DFT (r2SCAN) run on amorphous In-Ga oxide (In:Ga = 1:5), O atom (bonded to 2 Ga; to 3 Ga without the defect; 1.63 Å from the defect) at an O vacancy (charge +2; the missing O was bonded to 3 Ga; nearest metals Ga at 1.8 Å, Ga at 2.0 Å, Ga at 2.3 Å, Ga at 2.5 Å and Ga at 3.2 Å) (remark: not checked against measurements; a learned potential made the glass; includes a lasting rearrangement of the glass; without the cell's charged background, about 0.2 eV higher per unit of positive charge; with the core hole its sign may differ) finished: initial-state O 1s binding-energy shift (relative to its element's mean in the defect-free film) = -0.39 eV, initial-state O 1s binding-energy shift (relative to the same atom without the defect) = 0.33 eV
DFT (r2SCAN) run on a-In–Ga–Zn–O with cation ratio In:Ga:Zn = 2:3:1, O atom (bonded to 1 In and 2 Ga; 2.96 Å from the defect) at an O vacancy with one H 2.1 Å away (charge -1; as H on metal; the missing O was bonded to 1 In and 2 Ga; the metals nearest to the vacant site are Ga at 1.6 Å, Ga at 1.6 Å, In at 2.3 Å, Ga at 3.5 Å and Ga at 3.8 Å) (remark: not checked against measurements; a learned potential made the glass; metals trap two of the electrons, and in HSE06 such forms are almost never as stable as charge +1; without the cell's charged background, about 0.2 eV higher per unit of positive charge; with the core hole its sign may differ) finished: initial-state O 1s binding-energy shift (relative to its element's mean in the defect-free film) = -0.51 eV, initial-state O 1s binding-energy shift (relative to the same atom without the defect) = 0.27 eV
DFT (r2SCAN) run on a-In–Ga–Zn–O with cation ratio In:Ga:Zn = 5:1:3, O atom (bonded to 1 In, 1 Ga and 1 Zn; 3.93 Å from the defect) at interstitial H (charge -1; as H on metal; nearest metals Zn at 1.7 Å, In at 1.9 Å, Zn at 2.6 Å, In at 3.2 Å and In at 3.3 Å) (remark: not checked against measurements; a learned potential made the glass; usually not the lowest form at this charge; includes a lasting rearrangement of the glass; without the cell's charged background, about 0.2 eV higher per unit of positive charge; with the core hole its sign may differ) finished: initial-state O 1s binding-energy shift (relative to its element's mean in the defect-free film) = 0.17 eV, initial-state O 1s binding-energy shift (relative to the same atom without the defect) = -0.03 eV
DFT (r2SCAN) run on amorphous In-Ga-Zn oxide (In:Ga:Zn = 1:4:1), O atom (bonded to 2 Ga and 1 Zn; 2.54 Å from the defect) at an O vacancy holding one H (charge -1; as H on metal; the missing O was bonded to 3 Ga and 1 Zn; nearest metals Ga at 1.5 Å, Ga at 1.8 Å, Zn at 2.2 Å, Ga at 2.4 Å and Zn at 3.4 Å) (remark: not checked against measurements; a learned potential made the glass; it may ionize in a larger cell; metals trap two of the electrons, and in HSE06 such forms are almost never as stable as charge +1; without the cell's charged background, about 0.2 eV higher per unit of positive charge; with the core hole its sign may differ) finished: initial-state O 1s binding-energy shift (relative to its element's mean in the defect-free film) = 0.08 eV, initial-state O 1s binding-energy shift (relative to the same atom without the defect) = 0.17 eV
DFT (r2SCAN) run on amorphous In-Ga-Zn oxide (In:Ga:Zn = 2:1:1), O atom (bonded to 3 In and 1 Zn; 3.95 Å from the defect) at an O vacancy (charge 0; the missing O was bonded to 3 In and 1 Zn; nearest metals In at 1.8 Å, Zn at 2.1 Å, In at 2.3 Å, In at 2.3 Å and Ga at 3.3 Å) (remark: not checked against measurements; a learned potential made the glass; with the core hole its sign may differ) finished: initial-state O 1s binding-energy shift (relative to its element's mean in the defect-free film) = 0.06 eV, initial-state O 1s binding-energy shift (relative to the same atom without the defect) = 0.19 eV
DFT (r2SCAN) run on a-In–Ga–Zn–O with cation ratio In:Ga:Zn = 4:1:1, O atom (of a hydroxyl; neighbours Zn at 2.06 Å (which has 4 O), In at 2.28 Å (6 O), In at 2.32 Å (5 O); H at 0.969 Å; 0.97 Å from the defect) at interstitial H (charge -1; as a hydroxyl; nearest metals Zn at 2.4 Å, In at 2.6 Å, In at 2.7 Å, In at 3.0 Å and In at 3.3 Å) (remark: not checked against measurements; a learned potential made the glass; metals trap two of the electrons, and in HSE06 such forms are almost never as stable as charge +1; includes a lasting rearrangement of the glass; without the cell's charged background, about 0.2 eV higher per unit of positive charge; with the core hole its sign may differ) finished: initial-state O 1s binding-energy shift (relative to its element's mean in the defect-free film) = 1.10 eV, initial-state O 1s binding-energy shift (relative to the same atom without the defect) = 0.99 eV
DFT (r2SCAN) run on non-crystalline Ga-Zn oxide of metal composition Ga:Zn = 1:5, O atom (bonded to 4 Zn; 3.24 Å from the defect) (the higher in shift of 2 such) at an O vacancy (charge 0; the missing O was bonded to 4 Zn; nearest metals Zn at 1.5 Å, Zn at 1.5 Å, Zn at 1.9 Å, Zn at 2.4 Å and Zn at 3.4 Å) (remark: not checked against measurements; a learned potential made the glass; with the core hole its sign may differ) finished: initial-state O 1s binding-energy shift (relative to its element's mean in the defect-free film) = 0.20 eV, initial-state O 1s binding-energy shift (relative to the same atom without the defect) = -0.05 eV
DFT (r2SCAN) run on a-Ga2O3, O vacancy (charge +2) (remark: not checked against measurements; a learned potential made the glass; without the cell's charged background, about 0.2 eV higher per unit of positive charge; with the core hole its sign may differ; some sites aren't minima in HSE06; some sites include a lasting rearrangement of the glass) finished: initial-state O 1s binding-energy shift (averaged over the O within 4 Å of the defect, relative to the same atoms without it, mean over 39 sites) = 0.25 eV, initial-state O 1s binding-energy shift (averaged over the O within 4 Å of the defect, relative to the same atoms without it, lowest of 39 sites) = -0.11 eV, initial-state O 1s binding-energy shift (averaged over the O within 4 Å of the defect, relative to the same atoms without it, highest of 39 sites) = 0.64 eV
DFT (r2SCAN) run on amorphous In-Ga-Zn oxide (In:Ga:Zn = 3:2:1), O atom (bonded to 2 In and 2 Ga; to 1 In and 2 Ga without the defect; 2.56 Å from the defect) at an O vacancy holding one H (charge -1; as H on metal; the missing O was bonded to 1 In, 1 Ga and 1 Zn; nearest metals In at 1.9 Å, Ga at 2.0 Å, Zn at 2.4 Å, In at 2.5 Å and Ga at 3.0 Å) (remark: not checked against measurements; a learned potential made the glass; it may ionize in a larger cell; metals trap two of the electrons, and in HSE06 such forms are almost never as stable as charge +1; includes a lasting rearrangement of the glass; without the cell's charged background, about 0.2 eV higher per unit of positive charge; with the core hole its sign may differ) finished: initial-state O 1s binding-energy shift (relative to its element's mean in the defect-free film) = -0.05 eV, initial-state O 1s binding-energy shift (relative to the same atom without the defect) = 0.30 eV
DFT (r2SCAN) run on non-crystalline In-Zn oxide of metal composition In:Zn = 1:3, O atom (bonded to 1 In and 3 Zn; 3.09 Å from the defect) at two interstitial H from a split H2 (charge 0; as one H on metal and a hydroxyl; the metals nearest to either H are Zn at 1.6 Å, Zn at 1.7 Å, Zn at 2.5 Å, Zn at 2.5 Å and In at 2.7 Å) (remark: not checked against measurements; a learned potential made the glass; includes a lasting rearrangement of the glass; with the core hole its sign may differ) finished: initial-state O 1s binding-energy shift (relative to its element's mean in the defect-free film) = -0.07 eV, initial-state O 1s binding-energy shift (relative to the same atom without the defect) = 0.17 eV
DFT (r2SCAN) run on non-crystalline Ga-Zn oxide of metal composition Ga:Zn = 1:2, O atom (bonded to 1 Ga and 3 Zn; 3.95 Å from the defect) at an O vacancy holding one H (charge +1; as H on metal; the missing O was bonded to 1 Ga and 3 Zn; nearest metals Zn at 1.8 Å, Zn at 1.9 Å, Zn at 2.8 Å, Ga at 3.0 Å and Zn at 3.2 Å) (remark: not checked against measurements; a learned potential made the glass; includes a lasting rearrangement of the glass; without the cell's charged background, about 0.2 eV higher per unit of positive charge; with the core hole its sign may differ) finished: initial-state O 1s binding-energy shift (relative to its element's mean in the defect-free film) = 0.12 eV, initial-state O 1s binding-energy shift (relative to the same atom without the defect) = -0.16 eV
DFT (r2SCAN) run on non-crystalline In-Zn oxide of metal composition In:Zn = 1:5, O atom (bonded to 4 Zn; 3.17 Å from the defect) at an O vacancy holding two H (charge +2; as one H on metal and a hydroxyl; the missing O was bonded to 4 Zn; nearest metals Zn at 1.9 Å, Zn at 2.0 Å, Zn at 2.2 Å, Zn at 2.4 Å and Zn at 2.7 Å) (remark: not checked against measurements; a learned potential made the glass; without the cell's charged background, about 0.2 eV higher per unit of positive charge; with the core hole its sign may differ) finished: initial-state O 1s binding-energy shift (relative to its element's mean in the defect-free film) = 0.11 eV, initial-state O 1s binding-energy shift (relative to the same atom without the defect) = 0.04 eV
DFT (r2SCAN) run on non-crystalline Ga-Zn oxide of metal composition Ga:Zn = 5:1, O atom (bonded to 2 Ga and 1 Zn; 3.37 Å from the defect) at an O vacancy (charge +2; the missing O was bonded to 3 Ga; nearest metals Ga at 2.0 Å, Ga at 2.2 Å, Ga at 2.2 Å, Ga at 3.1 Å and Ga at 3.6 Å) (remark: not checked against measurements; a learned potential made the glass; without the cell's charged background, about 0.2 eV higher per unit of positive charge; with the core hole its sign may differ) finished: initial-state O 1s binding-energy shift (relative to its element's mean in the defect-free film) = 0.26 eV, initial-state O 1s binding-energy shift (relative to the same atom without the defect) = 0.32 eV
DFT (r2SCAN) run on non-crystalline In-Zn oxide of metal composition In:Zn = 1:1, O atom (bonded to 2 In and 2 Zn; 2.63 Å from the defect) at interstitial H (charge +1; as a hydroxyl; nearest metals Zn at 2.3 Å, Zn at 2.3 Å, Zn at 2.6 Å, Zn at 2.9 Å and In at 3.0 Å) (remark: not checked against measurements; a learned potential made the glass; without the cell's charged background, about 0.2 eV higher per unit of positive charge; with the core hole its sign may differ) finished: initial-state O 1s binding-energy shift (relative to its element's mean in the defect-free film) = 0.08 eV, initial-state O 1s binding-energy shift (relative to the same atom without the defect) = -0.05 eV
DFT (r2SCAN) run on non-crystalline In-Ga oxide of metal composition In:Ga = 3:1, O atom (bonded to 2 In and 2 Ga; 2.74 Å from the defect) at an O vacancy (charge +2; the missing O was bonded to 3 In; nearest metals In at 2.4 Å, In at 2.6 Å, In at 2.8 Å, In at 2.8 Å and Ga at 2.9 Å) (remark: not checked against measurements; a learned potential made the glass; without the cell's charged background, about 0.2 eV higher per unit of positive charge; with the core hole its sign may differ) finished: initial-state O 1s binding-energy shift (relative to its element's mean in the defect-free film) = 0.76 eV, initial-state O 1s binding-energy shift (relative to the same atom without the defect) = 0.23 eV
DFT (r2SCAN) run on a-In–Ga–Zn–O with cation ratio In:Ga:Zn = 1:1:2, O atom (bonded to 1 In, 1 Ga and 1 Zn; 3.85 Å from the defect) at interstitial H (charge -1; as a hydroxyl; nearest metals Ga at 2.3 Å, Zn at 2.4 Å, In at 3.0 Å, Ga at 3.1 Å and In at 3.1 Å) (remark: not checked against measurements; a learned potential made the glass; it may ionize in a larger cell; metals trap two of the electrons, and in HSE06 such forms are almost never as stable as charge +1; without the cell's charged background, about 0.2 eV higher per unit of positive charge; with the core hole its sign may differ) finished: initial-state O 1s binding-energy shift (relative to its element's mean in the defect-free film) = -0.55 eV, initial-state O 1s binding-energy shift (relative to the same atom without the defect) = -0.22 eV
DFT (r2SCAN) run on a-In2O3, O atom (bonded to 3 In; 3.75 Å from the defect) at an O vacancy holding one H (charge +1; as H on metal; the missing O was bonded to 4 In; nearest metals In at 2.0 Å, In at 2.3 Å, In at 2.4 Å, In at 2.8 Å and In at 4.0 Å) (remark: not checked against measurements; a learned potential made the glass; without the cell's charged background, about 0.2 eV higher per unit of positive charge; with the core hole its sign may differ) finished: initial-state O 1s binding-energy shift (relative to its element's mean in the defect-free film) = 0.00 eV, initial-state O 1s binding-energy shift (relative to the same atom without the defect) = -0.04 eV
DFT (r2SCAN) run on a-In–Ga–Zn–O with cation ratio In:Ga:Zn = 1:3:6, O atom (neighbours Zn at 1.93 Å (which has 4 O), Zn at 1.96 Å (4 O), Zn at 1.99 Å (4 O), Zn at 2.04 Å (4 O)), quenched, defect-free, sample ID 6 (remark: not checked against measurements; a learned potential made the glass) finished: initial-state O 1s binding-energy shift (relative to its element's mean in the defect-free film) = 0.19 eV
DFT (r2SCAN) run on non-crystalline In-Zn oxide of metal composition In:Zn = 1:2, O atom (bonded to 1 In and 3 Zn; 2.11 Å from the defect) at an O vacancy (charge +2; the missing O was bonded to 4 Zn; nearest metals Zn at 2.0 Å, Zn at 2.1 Å, Zn at 2.3 Å, Zn at 2.5 Å and Zn at 3.5 Å) (remark: not checked against measurements; a learned potential made the glass; includes a lasting rearrangement of the glass; without the cell's charged background, about 0.2 eV higher per unit of positive charge; with the core hole its sign may differ) finished: initial-state O 1s binding-energy shift (relative to its element's mean in the defect-free film) = 0.54 eV, initial-state O 1s binding-energy shift (relative to the same atom without the defect) = 0.28 eV
DFT (r2SCAN) run on non-crystalline Ga-Zn oxide of metal composition Ga:Zn = 1:1, O atom (bonded to 1 Ga and 3 Zn; 3.34 Å from the defect) (the higher in shift of 2 such) at interstitial H (charge -1; as a hydroxyl; nearest metals Zn at 2.4 Å, Ga at 2.4 Å, Zn at 2.4 Å, Zn at 2.6 Å and Ga at 3.2 Å) (remark: not checked against measurements; a learned potential made the glass; metals trap two of the electrons; includes a lasting rearrangement of the glass; without the cell's charged background, about 0.2 eV higher per unit of positive charge; with the core hole its sign may differ) finished: initial-state O 1s binding-energy shift (relative to its element's mean in the defect-free film) = 0.36 eV, initial-state O 1s binding-energy shift (relative to the same atom without the defect) = -0.18 eV
DFT (r2SCAN) run on amorphous InGaZnO4 of low density (5.24 g/cm³), O atom (bonded to 3 In and 1 Zn; 2.56 Å from the defect) at an O vacancy with one H 2.6 Å away (charge -1; as H on metal; the missing O was bonded to 2 In and 2 Zn; the metals nearest to the vacant site are In at 1.6 Å, In at 2.0 Å, Zn at 2.2 Å, Zn at 2.3 Å and Ga at 3.4 Å) (remark: not checked against measurements; a learned potential made the glass; metals trap two of the electrons, and in HSE06 such forms are almost never as stable as charge +1; without the cell's charged background, about 0.2 eV higher per unit of positive charge; with the core hole its sign may differ) finished: initial-state O 1s binding-energy shift (relative to its element's mean in the defect-free film) = -0.25 eV, initial-state O 1s binding-energy shift (relative to the same atom without the defect) = -0.09 eV
DFT (r2SCAN) run on non-crystalline In-Ga oxide of metal composition In:Ga = 2:1, O atom (bonded to 2 In and 1 Ga; 2.93 Å from the defect) at an O vacancy holding one H (charge -1; as H on metal; the missing O was bonded to 2 In and 2 Ga; nearest metals In at 1.9 Å, Ga at 1.9 Å, Ga at 2.1 Å, In at 2.6 Å and Ga at 3.5 Å) (remark: not checked against measurements; a learned potential made the glass; metals trap two of the electrons, and in HSE06 such forms are almost never as stable as charge +1; without the cell's charged background, about 0.2 eV higher per unit of positive charge; with the core hole its sign may differ) finished: initial-state O 1s binding-energy shift (relative to its element's mean in the defect-free film) = 0.22 eV, initial-state O 1s binding-energy shift (relative to the same atom without the defect) = -0.15 eV
DFT (r2SCAN) run on a-In–Ga–Zn–O with cation ratio In:Ga:Zn = 5:1:6, O atom (bonded to 2 In and 2 Zn; 3.53 Å from the defect) at an O vacancy holding two H (charge +2; as one H on metal and a hydroxyl; the missing O was bonded to 4 Zn; nearest metals Zn at 1.9 Å, Zn at 1.9 Å, Zn at 2.0 Å, Zn at 2.0 Å and Ga at 3.6 Å) (remark: not checked against measurements; a learned potential made the glass; without the cell's charged background, about 0.2 eV higher per unit of positive charge; with the core hole its sign may differ) finished: initial-state O 1s binding-energy shift (relative to its element's mean in the defect-free film) = 0.17 eV, initial-state O 1s binding-energy shift (relative to the same atom without the defect) = 0.32 eV
DFT (r2SCAN) run on a-In–Ga–Zn–O with cation ratio In:Ga:Zn = 1:2:1, O atom (bonded to 1 In and 2 Ga; 2.23 Å from the defect) at interstitial H (charge -1; as a hydroxyl; nearest metals Ga at 2.4 Å, Ga at 2.5 Å, In at 3.1 Å, Ga at 3.3 Å and Ga at 3.3 Å) (remark: not checked against measurements; a learned potential made the glass; metals trap two of the electrons, and in HSE06 such forms are almost never as stable as charge +1; includes a lasting rearrangement of the glass; without the cell's charged background, about 0.2 eV higher per unit of positive charge; with the core hole its sign may differ) finished: initial-state O 1s binding-energy shift (relative to its element's mean in the defect-free film) = 0.34 eV, initial-state O 1s binding-energy shift (relative to the same atom without the defect) = 0.13 eV
DFT (r2SCAN) run on amorphous In-Ga oxide (In:Ga = 1:2), O atom (bonded to 2 In and 2 Ga; 2.74 Å from the defect) at an O vacancy with one H 3.4 Å away (charge +1; as H on metal; the missing O was bonded to 1 In and 3 Ga; the metals nearest to the vacant site are Ga at 1.8 Å, Ga at 2.0 Å, Ga at 2.2 Å, In at 2.7 Å and Ga at 3.3 Å) (remark: not checked against measurements; a learned potential made the glass; without the cell's charged background, about 0.2 eV higher per unit of positive charge; with the core hole its sign may differ) finished: initial-state O 1s binding-energy shift (relative to its element's mean in the defect-free film) = 0.08 eV, initial-state O 1s binding-energy shift (relative to the same atom without the defect) = -0.16 eV
DFT (r2SCAN) run on non-crystalline Ga-Zn oxide of metal composition Ga:Zn = 2:1, O atom (bonded to 2 Ga and 1 Zn; 3.73 Å from the defect) at an O vacancy (charge 0; the missing O was bonded to 3 Ga; nearest metals Ga at 1.6 Å, Ga at 1.7 Å, Zn at 3.4 Å, Zn at 3.4 Å and Ga at 3.5 Å) (remark: not checked against measurements; a learned potential made the glass; includes a lasting rearrangement of the glass; with the core hole its sign may differ) finished: initial-state O 1s binding-energy shift (relative to its element's mean in the defect-free film) = -0.43 eV, initial-state O 1s binding-energy shift (relative to the same atom without the defect) = 0.02 eV
DFT (r2SCAN) run on a-In–Ga–Zn–O with cation ratio In:Ga:Zn = 10:1:1, O atom (bonded to 2 In, 1 Ga and 1 Zn; to 3 In and 1 Ga without the defect; 3.86 Å from the defect) at interstitial H (charge -1; as a hydroxyl; nearest metals Zn at 2.5 Å, In at 2.6 Å, In at 2.8 Å, In at 2.9 Å and In at 3.3 Å) (remark: not checked against measurements; a learned potential made the glass; it may ionize in a larger cell; metals trap two of the electrons, and in HSE06 such forms are almost never as stable as charge +1; without the cell's charged background, about 0.2 eV higher per unit of positive charge; with the core hole its sign may differ) finished: initial-state O 1s binding-energy shift (relative to its element's mean in the defect-free film) = 0.19 eV, initial-state O 1s binding-energy shift (relative to the same atom without the defect) = -0.03 eV
DFT (r2SCAN) run on amorphous In-Ga-Zn oxide (In:Ga:Zn = 2:1:3), O atom (bonded to 2 In and 2 Zn; 3.42 Å from the defect) at interstitial H (charge -1; as a hydroxyl; nearest metals Zn at 2.5 Å, In at 2.7 Å, Zn at 2.7 Å, Zn at 2.8 Å and In at 3.1 Å) (remark: not checked against measurements; a learned potential made the glass; metals trap two of the electrons, and in HSE06 such forms are almost never as stable as charge +1; includes a lasting rearrangement of the glass; without the cell's charged background, about 0.2 eV higher per unit of positive charge; with the core hole its sign may differ) finished: initial-state O 1s binding-energy shift (relative to its element's mean in the defect-free film) = -0.28 eV, initial-state O 1s binding-energy shift (relative to the same atom without the defect) = -0.12 eV
DFT (r2SCAN) run on a-In–Ga–Zn–O with cation ratio In:Ga:Zn = 3:1:1, O atom (bonded to 3 In; 2.80 Å from the defect) at an O vacancy (charge +2; the missing O was bonded to 4 In; nearest metals In at 2.2 Å, In at 2.4 Å, In at 2.5 Å, In at 2.8 Å and Zn at 3.3 Å) (remark: not checked against measurements; a learned potential made the glass; includes a lasting rearrangement of the glass; without the cell's charged background, about 0.2 eV higher per unit of positive charge; with the core hole its sign may differ) finished: initial-state O 1s binding-energy shift (relative to its element's mean in the defect-free film) = -0.63 eV, initial-state O 1s binding-energy shift (relative to the same atom without the defect) = 0.29 eV
DFT (r2SCAN) run on amorphous In-Ga-Zn oxide (In:Ga:Zn = 3:1:2), O atom (bonded to 2 In and 2 Zn; 3.78 Å from the defect) at interstitial H (charge -1; as a hydroxyl; nearest metals Zn at 2.4 Å, Zn at 2.5 Å, Ga at 2.9 Å, Ga at 3.2 Å and In at 3.3 Å) (remark: not checked against measurements; a learned potential made the glass; it may ionize in a larger cell; metals trap two of the electrons, and in HSE06 such forms are almost never as stable as charge +1; includes a lasting rearrangement of the glass; without the cell's charged background, about 0.2 eV higher per unit of positive charge; with the core hole its sign may differ) finished: initial-state O 1s binding-energy shift (relative to its element's mean in the defect-free film) = -0.27 eV, initial-state O 1s binding-energy shift (relative to the same atom without the defect) = -0.32 eV